r2SCAN molecular dynamics predicts that the recoil ejection of H from the surface of H/Si(100)-(2×1) (two H per dimer, one on each atom) (one run with a 4.711 eV kick on the outermost H atom, surface bond count 1 (H-Si), 50° from the outward normal at a random open azimuth, 1.18 nm² surface cell at 0 K) has a ΔE_pot(t = 3.23 fs) of 1.68 eV, a ΔE_pot(t = 8.68 fs) of 3.20 eV, a ΔE_pot(t = 17.24 fs) of 3.46 eV, a ΔE_pot(t = 28.52 fs) of 3.52 eV, a ΔE_pot(t = 41.24 fs) of 3.53 eV and a ΔE_pot(t = 55.23 fs) of 3.53 eV.
r2SCAN+rVV10//rev-vdW-DF2 gives *CH3CH(CH2)CH3 → *CH3C(CH2)CH3 + *H on Ni2Al3(10-11) (Al-terminated) (remark: the same calculation in rev-vdW-DF2 missed its lab check; the barrier may be too low, as DFT didn't follow the whole path) an Ea from the adsorbed reactant of 0.95 eV.
ωB97M-V/C-PCM//B3LYP-D4 predicts that aqueous Si-O scission with HF2⁻ as the etching species (Si(OSiH3)F2-OSiH3 cluster for SiO2) (plus 6 explicit H2O, etchant conc. 1 M, proceeding associatively) (remark: this method missed its lab check; in ωB97M-V/SMD it lies below a neighboring minimum, so is no barrier from that side) has a relative Gibbs energy of the third transition state (hydrogen transfer, 25 °C, separated reactants = 0) of 1.6 kJ/mol.
r2SCAN+rVV10 on rev-vdW-DF2 geometries predicts that an ordered monolayer of the sulfonic acid C12H26O3S (R-SO3H → RSO3* + ½ H2, R = dodecyl) on adsorbate-free Ni(111) surface (surface density 4.81 molecules per nm², 1 in each cell) (remark: this kind of calculation missed its lab check; such changes were mostly too negative) has a work-function modification Δϕ due to the coating of -0.36 eV.
r2SCAN gives interstitial Be (Be_i) diffusion in NiSi in No. 62 (cell setting with b < a < c) (remark: not checked against measurements) a diffusion barrier along [010] of 1.64 eV, an activation energy for migration within the (100) plane of 1.81 eV, a migration energy for three-dimensional diffusion of 1.84 eV and a formation energy of the highest transition state for Be migration, referenced to bulk Be of 2.68 eV.
r2SCAN+rVV10 gives the reaction N-Zr(NEtMe)3* + NH3 → N-Zr(NH2)(NEtMe)2* + HNEtMe (co-reactant's ligand exchange; following N-H* + Zr(NEtMe)4 → N-Zr(NEtMe)3* + HNEtMe; the grafted Zr is bonded to one NH and one NH2 of the surface) on beta-Si3N4 (0001) surface, 6.0 NH2/nm² + 6.0 NH/nm² (1.50 nm² supercell) a r(Zr-N), bond formed, in the product geometry of 2.07 Å.
r2SCAN+rVV10 gives the etch step (*O)2SiF2 + CF4(g) → (*O)SiF3 + *OCF3 (CF4 breaking the Si-O back bond; once the site has reacted with 1 HF) on a-SiO2 with 4.1 F atoms/nm² (site: Si, initial bonds: F 1.56 Å, F 1.57 Å, O 1.60 Å, O 1.60 Å, bond broken: 1.60 Å, cell area: 1.45 nm²) (remark: one edge is a state of the slab's back; one patch of a glass that a learned potential made; one site of one small amorphous model; the surface is metastable, as it has a lower form) an E_HOMO (slab, before reaction, vs. vacuum) of -8.84 eV and a vacuum-aligned LUMO level of the starting slab of -2.33 eV.
r2SCAN+rVV10//rev-vdW-DF2 gives MoOCl4 adsorbed on Mo(321) precovered with 16.2 B per nm² (1.11 nm² cell) (remark: the same calculation in rev-vdW-DF2 missed its lab check on clean surfaces; it may split as it lands; the search may have missed a lower arrangement of the layer) a binding energy to the surface (negative if bound) of -4.00 eV and a ΔE_ads relative to the clean surface (positive = weaker adsorption) of 3.59 eV.
optB88-vdW//rev-vdW-DF2 gives Rh(C2H4) on the (100) surface of rhodium (remark: the same calculation in rev-vdW-DF2 missed its lab check) a formation energy referenced to solid Rh and gas-phase CH4 and H2 of 1.58 eV.
r2SCAN gives an O atom (bonded to 4 In; 3.22 Å from the defect) at an O vacancy holding two H (charge +2; as one H on metal and a hydroxyl; the missing O was bonded to 2 In and 2 Zn; nearest metals Zn at 1.9 Å, In at 2.4 Å, Zn at 2.7 Å, In at 2.7 Å and Zn at 3.1 Å) in indium zinc oxide (amorphous, 1 In per 2 Zn) (remark: such values missed their lab check; a learned potential made the glass) a ¹⁷O C_Q of 2.02 MHz and an EFG tensor asymmetry of 0.21.
HSE06 gives an O vacancy near the interface of amorphous Al2O3 on β-Ga2O3(-201) (3.1 Å into the amorphous Al2O3 from interface 1, at a site bonded to 3 Al) (remark: one site in one model; shallow levels aren't counted; a lower structure may be missing) a stable charge across the gap of β-Ga2O3 of 2 e.
LDA predicts that a perovskite (BaZrO3)_8 cell with N occupying 2 of the O positions and 1 more left vacant (lowest-energy configuration found, zero stress, space group P1, pseudocubic axes with a ≤ b ≤ c) (remark: not checked against measurements; functionals disagree on whether it's polar; the cell is polar, so this may be a frozen ferroelectric's response; includes local shifts around the defects) has an ionic polarization calculated from formal charges of 2.4 μC/cm2.
RPBE//rev-vdW-DF2 gives SiH2Br2* → SiHBr2* + H* on the Sc/Si-terminated ScSi(010) surface (lattice constants c < a < b) (remark: it probably has a faster way to split; further bonds break past the saddle) an Ea,app (from the gas-phase reactant) of -1.53 eV.
r2SCAN predicts that an In atom (bonded to 5 O at 2.03 to 2.48 Å) in amorphous In-Ga-Zn oxide (In:Ga:Zn = 1:1:4) (defect-free, quenched sample 6) (remark: such values missed their lab check, which had only other elements; a learned potential made the glass) has a QCC C_Q for In-115 of -271 MHz and an EFG tensor asymmetry of 0.09.
HSE06 on r2SCAN geometries gives an O atom (bonded to 1 In, 1 Ga and 1 Zn; 3.72 Å from the defect) at an O vacancy (charge 0; the missing O was bonded to 3 In and 1 Zn; nearest metals In at 1.8 Å, Zn at 2.1 Å, In at 2.3 Å, In at 2.3 Å and Ga at 3.3 Å) in amorphous 2:1:1 indium-gallium-zinc oxide (remark: such values missed their lab check; a learned potential made the glass) a ¹⁷O C_Q of 5.08 MHz.
r2SCAN+rVV10 gives monolayer CuScP2Se6 with a CuInP2S6-type structure (uniform polarization reversal at fixed lattice, starting with the dipole pointing up, s is the path length over all atoms) (remark: not checked against measurements) an out-of-plane displacement of the mobile cation from the layer midplane, positive upward, at s = 0.28 Å of 0.89 Å, an out-of-plane displacement of the mobile cation from the layer midplane, positive upward, at s = 0.63 Å of 0.59 Å, an out-of-plane displacement of the mobile cation from the layer midplane, positive upward, at s = 0.92 Å of 0.42 Å, an out-of-plane displacement of the mobile cation from the layer midplane, positive upward, at s = 1.3 Å of 0.21 Å and an out-of-plane displacement of the mobile cation from the layer midplane, positive upward, at s = 1.68 Å of 0.00 Å.
HSE06 gives polar orthorhombic (Pca21) HfO2 with La on 12.5% of the cation sites and compensating vacancies on 3.12% of the O sites, with the dopants filling adjacent cation planes in turn, normal to the polar phase's c axis (stress-free, Hf28La4O62 cell, single domain, axis 1 the long one and 3 along the polarization as counted from fluorite) (remark: not checked against measurements; the polar phase is strongly distorted) an elastic tensor component C44 of 74 GPa, an elastic tensor component C55 of 67 GPa and an elastic tensor component C66 of 88 GPa.
HSE06 ΔSCF on r2SCAN+rVV10 geometries gives a C atom (in C2H6N; bonded to 3 H and N; one of 2 alike) of the adsorbed product of the step SiMe3(NMe2) → SiMe3* + NMe2* on bare InAs(110) surface (0.64 nm⁻² coverage) (remark: not checked against measurements; the product may have lower forms) a C 1s binding energy shift vs. C bound to 3 H and N in gas-phase DMATMS of -1.72 eV.
r2SCAN ΔSCF predicts that a Ga atom (neighbours O at 1.82, 1.85, 1.90 and 1.91 Å; nearest metal Ga at 3.02 Å; 2.16 Å from the defect) at an O vacancy (charge +2; the missing O was bonded to 2 Ga and 2 Zn; nearest metals Ga at 2.2 Å, Zn at 2.4 Å, Ga at 2.4 Å, Zn at 2.7 Å and Zn at 2.8 Å) in gallium zinc oxide (amorphous, 2 Ga per 1 Zn) (remark: not checked against measurements; a learned potential made the glass; without the cell's charged background, about 0.2 eV higher per unit of positive charge) has a Ga 2p core-level shift (CLS) from the mean Ga binding energy in the pristine film of 0.64 eV.
r2SCAN+rVV10 gives ZrCl4 adsorbed at the bare (001) face of monoclinic WO3 (molecular adsorption, coverage 0.92 nm⁻²) a surface distortion energy of 0.91 eV, an E_def(adsorbate) of 0.71 eV, an adsorbate-surface interaction energy E_int at the adsorbed geometry of -3.23 eV, an E_ads,nl (nonlocal dispersion part of the adsorption energy) of -0.59 eV, a change in zero-point energy upon adsorption of 0.03 eV and a maximum harmonic frequency of the adsorbate of 403 1/cm.
r2SCAN on r2SCAN+rVV10 geometries gives an F atom (in F5Mo; bonded to Mo; one of 3 alike) of reacted MoF6 (split into F5MoO (with O from the slab, on In) and F (on In)) on fluorinated bixbyite In2O3(111), with 3.4 bridging F per nm² (coverage 0.56 per nm²) (remark: other products may be lower; less sure, as electrons probably drifted into a level that the hole pulls down) a Bader charge of F with the core hole (hole charge included) of 0.07 e and a number of electrons gained by the adsorbate on core-hole formation from Bader analysis, which overestimates the charge transfer of 0.35.
PBE0-D3(BJ) on r2SCAN+rVV10 geometries gives the reaction Zn-O + H2O → Zn-OH + H-O of one molecule with one Zn-O bond in amorphous ZnSnO3 (at one 2.06 Å bond picked as typical, with the attacked Zn bonded to 5 O, and the leaving O to 2 Sn and 2 Zn at angles of 104°, 109° and 110° to the bond) (remark: the same calculation in r2SCAN+rVV10 missed its lab check on reaction energies; a learned potential made the glass; other bonds change too; the search is unsure in glasses with a metal; the energy may include a settling of the glass) a ΔE_rxn (vs. free molecule + empty glass, negative = favourable) of 1.17 eV.
HSE06 predicts that a regular C-C bond with added H and OH near the interface of SiO2 on the polar faces of 4H-SiC (model 4) (at a depth of 1.1 Å in 4H-SiC, measured from interface 1 between its Si face (0001) and SiO2) (remark: one site in one model; the defect moves or rebonds away from this site; its depth differs with its charge) has a net spin moment, q = -2 of 0.00 Bohr magnetons.
r2SCAN gives an O atom (bonded to 3 In; 3.06 Å from the defect) at an O vacancy holding one H (charge +1; as H on metal; the missing O was bonded to 3 In and 1 Zn; nearest metals In at 2.1 Å, In at 2.2 Å, In at 2.6 Å, Zn at 3.3 Å and In at 3.4 Å) in indium zinc oxide (amorphous, 5 In per 1 Zn) (remark: such values missed their lab check; a learned potential made the glass) a ¹⁷O C_Q of 5.39 MHz and an EFG tensor asymmetry of 0.33.
LAK with a full core hole on r2SCAN geometries gives an O atom (neighbours Ga at 1.85 Å (which has 4 O), Ga at 1.91 Å (5 O), In at 2.27 Å (6 O)) in amorphous In-Ga-Zn oxide (In:Ga:Zn = 2:2:1) (defect-free, quenched sample 5, 1 eV broadening, energy scale calibrated to ZnO's measured peak) (remark: not checked against measurements; a learned potential made the glass) a cross section at the 1st of 4 maxima in the O K-edge NEXAFS spectrum of 1.37 Mb, an O K-edge XAS intensity at the top of peak 2 of 4 (as a cross section) of 0.86 Mb, an O K-edge XANES intensity at the top of peak 3 of 4 (as a cross section) of 0.53 Mb and a σ_peak (O K-edge, peak 4 of 4) of 0.36 Mb.
rev-vdW-DF2 predicts that the reaction Mo(PF3)2* → Mo(PF3)* + PF3* on Si-terminated Mo5Si3(110) (remark: an earlier saddle may be higher) has a Mo-P bond length in the transition state (breaking bond) of 5.71 Å, a transition-state imaginary-mode wavenumber with immobile slab atoms, sign dropped of 17 1/cm, a net Bader charge of the adsorbate at the transition state of -0.19 e and a ΔZPE‡ (forward) of -0.02 eV.
HSE06 predicts that an O vacancy near the interface of HfO2/SiO2 on the Si(001) substrate (1.7 Å into amorphous SiO2 from interface 3 (second SiO2/HfO2 interface), site bonded to 2 Si) (remark: one site in one model; a metastable level; not converged with the cell's size; this method missed its lab check; includes rebonding) has a mass-weighted distortion ΔQ (+2/+1) of 7.8 amu^½ Å.
ωB97X-D3(BJ) predicts that the ligand-exchange pathway from ReF6 + SiCl4 to ReClF5 + SiCl3F in the gas phase has a length of the reacting Re–F bond in the first reactant of 1.82 Å, a MBO of the reacting Re–F bond in reactant 1 of 1.07, a first reactant's Hirshfeld charge on rhenium of 0.92 e, a bond distance d(Si–Cl) (reactant 2, reacting bond) of 2.02 Å, a BO_Mayer(Si–Cl) of the reacting bond in reactant 2 of 1.25 and a Hirshfeld charge on Si in the second reactant of 0.34 e.
RPBE + transition-state theory with a kT/h prefactor gives a Ge DB backed by three Ge atoms near the Ge(111)/GeO2 interface (0.9 Å into the Ge from interface 2, total charge 0, reaction: Ge• + H2 → Ge-H + H) (remark: one path at one site in one model; the released atom ends up bonded, not free; not checked against measurements) a base-10 logarithm of the zero-point-corrected forward rate in s⁻¹ at 125 °C of -5.3, a base-10 logarithm of the zero-point-corrected forward rate in s⁻¹ at 400 °C of 2.4, a decadic logarithm of the ZPVE-corrected rate constant of the reverse reaction in s⁻¹ at 125 °C of 4.5 and a decadic logarithm of the ZPVE-corrected rate constant of the reverse reaction in s⁻¹ at 400 °C of 8.2.
HSE06 ΔSCF on r2SCAN+rVV10 geometries gives a surface Ge atom (bonded to Si and 2 Ge, and to Ru of the adsorbate; 0.4 Å below the adsorbate-free surface's top heavy atom) beside intact adsorbed RuCp2 on p(2×2) asymmetric-dimer phase of clean Si0.5Ge0.5(100) (0.82 nm⁻² coverage) (remark: its lab check passed, but had no case like this; one random arrangement of the alloy; partly dissociated, with a bond stretched by over 18%; a 3p hole stands in for the 3d one) a Ge 3d5/2 binding energy (referenced to the vacuum level of the adsorbate-free surface, calibrated to one measured line) of 33.82 eV and a Ge 3d5/2 BE shift from the substrate signal of -0.12 eV.
HSE06 at r2SCAN's lattice predicts that C on O's site next to interstitial H in HfO2 in Pca21 (charge +3, at a 3-fold site of O, C1 symmetry, local vibrational mode: the 2nd highest of 5, a bend or wag of H across its bond to C) has a harmonic wavenumber ν̃ of 1381 1/cm.
optB86b-vdW on r2SCAN geometries gives Ni substituting for Si (NiSi) in TiSi2 in No. 63 (most stable of the symmetry-inequivalent sites, chemical-potential limits from the pure elements or the onset of spontaneous vacancies, other compounds neglected) (remark: not checked against measurements) a defect formation energy of dissolved Ni, Ti-rich chemical potentials, bulk Ni reference of -1.42 eV and a defect formation energy of dissolved Ni, Si-rich chemical potentials, bulk Ni reference of -0.57 eV.